Crystal & Space group & System & Method & Remark & Result \\
\hline
monoclinic Ga$_2$O$_3$ & - & Mg$_{\mathrm{Ga}}$–Mg$_{\mathrm{Ga}}$ center, charge 0, spin 1, on the Ga site with 4 O at a mean 1.84 Å and the Ga site with 6 O at a mean 2.00 Å, about C1 symmetry, nucleus: O with 3 Ga at 1.87 to 2.02 Å, 3.96 Å from the atom with the most spin & DD-PBE0 on HSE06 geometries & - & isotropic ¹⁷O HFCC -27.6 MHz; electron–nuclear dipolar coupling constant T for ¹⁷O (A∥ = A$_{iso}$ + 2T) -20.5 MHz; ¹⁷O NQCC 1.04 MHz; ∫(ρ↑ − ρ↓) dV over the atom's Voronoi cell 0.241 electrons \\
ferroelectric orthorhombic HfO$_2$ & - & C$_{\mathrm{O}}$–F$_{\mathrm{O}}$ center, charge +2, spin 1/2, on the O site with 3 Hf at a mean 2.10 Å and the O site with 3 Hf at a mean 2.10 Å, about C1 symmetry, nucleus: O with 4 Hf at 2.12 to 2.23 Å, 4.61 Å from the atom with the most spin & PBEsol on HSE06 geometries & the electron may be partly the host's own & isotropic ¹⁷O HFCC -7.93 MHz; electron–nuclear dipolar coupling constant T for ¹⁷O (A∥ = A$_{iso}$ + 2T) -1.70 MHz; ¹⁷O NQCC -1.52 MHz; ∫(ρ↑ − ρ↓) dV over the atom's Voronoi cell 0.011 electrons \\
monoclinic ZrO$_2$ & No. 14 & F$_{\mathrm{O}}$–Sr$_{\mathrm{Zr}}$ center, charge 0, spin 1/2, on the O site with 3 Zr at a mean 2.09 Å, about C1 symmetry, nucleus: O with 2 Zr at 2.05 to 2.12 Å, 1 O at 2.09 Å and 1 Sr at 2.38 Å, with the most spin & PBEsol on HSE06 geometries & this charge is never the stable one & isotropic ¹⁷O HFCC -37.2 MHz; electron–nuclear dipolar coupling constant T for ¹⁷O (A∥ = A$_{iso}$ + 2T) -75.7 MHz; ¹⁷O NQCC -7.24 MHz; ∫(ρ↑ − ρ↓) dV over the atom's Voronoi cell 0.483 electrons \\
α-quartz SiO2 & P3221 & S on O's site next to Zr on Si's site, charge +1, spin 1/2, about C1 symmetry, nucleus: O with 2 Si at 1.60 to 1.62 Å, 3.05 Å from the atom with the most spin, the higher in isotropic coupling's size of 2 such & DFT-HSE06 & - & isotropic ¹⁷O HFCC -2.28 MHz; electron–nuclear dipolar coupling constant T for ¹⁷O (A∥ = A$_{iso}$ + 2T) -4.12 MHz; ¹⁷O NQCC -5.32 MHz; η$_{EFG}$ 0.30; ∫(ρ↑ − ρ↓) dV over the atom's Voronoi cell 0.023 electrons; atomic p spin population ρ$_p$ (PAW sphere) 0.019 electrons \\
HfSiO4 & I41/amd & Sc on Hf's site, charge 0, spin 1/2, about C1 symmetry, nucleus: O with 1 Si at 1.65 Å and 2 Hf at 2.18 to 2.27 Å, 2.45 Å from the atom with the most spin & DFT-HSE06 & a lower, rearranged state exists & isotropic ¹⁷O HFCC -31.4 MHz; electron–nuclear dipolar coupling constant T for ¹⁷O (A∥ = A$_{iso}$ + 2T) -33.6 MHz; ¹⁷O NQCC 2.98 MHz; η$_{EFG}$ 0.31; ∫(ρ↑ − ρ↓) dV over the atom's Voronoi cell 0.198 electrons; N$_s$↑ − N$_s$↓ in the atom's PAW sphere 0.005 electrons \\
theta-Al$_2$O$_3$ & - & N$_{\mathrm{O}}$–V$_{\mathrm{O}}$ center, charge 0, spin 1/2, on the O site with 3 Al at a mean 1.83 Å and the O site with 4 Al at a mean 1.93 Å, about Cs symmetry, nucleus: O with 3 Al at 1.76 to 1.89 Å, 3.43 Å from the atom with the most spin, mean of 2 alike & DD-PBE0 on HSE06 geometries & this charge is never the stable one & isotropic ¹⁷O HFCC -11.0 MHz; electron–nuclear dipolar coupling constant T for ¹⁷O (A∥ = A$_{iso}$ + 2T) -2.06 MHz; ¹⁷O NQCC 3.57 MHz; ∫(ρ↑ − ρ↓) dV over the atom's Voronoi cell 0.018 electrons \\
ordered Hf$_{0.5}$Zr$_{0.5}$O$_2$ & No. 7 & N$_{\mathrm{O}}$–Y$_{\mathrm{Zr}}$ center, polar orthorhombic phase, Hf and Zr in alternate (001) planes, charge +1, spin 1/2, on the O site with 2 Hf and 1 Zr at a mean 2.11 Å, about C1 symmetry, nucleus: O with 2 Hf at 2.06 to 2.24 Å, 1 Zr at 2.15 Å and 1 Y at 2.34 Å, 2.77 Å from the atom with the most spin & r2SCAN on HSE06 geometries & in a test radical the isotropic part was over 25% off the all-electron value & isotropic ¹⁷O HFCC -3.35 MHz; electron–nuclear dipolar coupling constant T for ¹⁷O (A∥ = A$_{iso}$ + 2T) -2.26 MHz \\